Q: What does SCAN give for MoW6 [C2/m]?
A: The N(E) within ~0.2 eV of E<sub>F</sub> is 0.441 states/eV per atom.

Q: What does DFT-r2SCAN give for Cd2HgSeTe2 [Imm2]?
A: The N(E) within ~0.2 eV of E<sub>F</sub> is 0.413 states/eV per atom.

Q: What does r2SCAN+rVV10+SOC give for monoclinic CrZrSe<sub>4</sub> [P2/m]?
A: The N(E) within ~0.2 eV of E<sub>F</sub> is 0.407 states/eV per atom, the maximum atom-resolved spin moment is 2.937 μB and the maximum on-site orbital magnetic moment (absolute value) is 0.007 μB.

Q: What does MS-PBEl give for tetragonal Ni<sub>4</sub>Pt<sub>3</sub>Co [P4/mmm]?
A: The N(E) within ~0.2 eV of E<sub>F</sub> is 0.958 states/eV per atom, the spin polarization near the Fermi level is -56.68 % and the maximum atom-resolved spin moment is 2.029 μB.